Calculated properties

NbSn3Se8 (space group P-6m2); PET-OMat-S (machine-learned potential) (remark: doubtful: it includes the strain energy of another functional's geometry); formation energy per atom: -0.2 eV atom⁻¹
Mg2Nd5Ni2In2 (space group Pbam); GGA-PBE; formation energy per atom: -0.4 eV atom⁻¹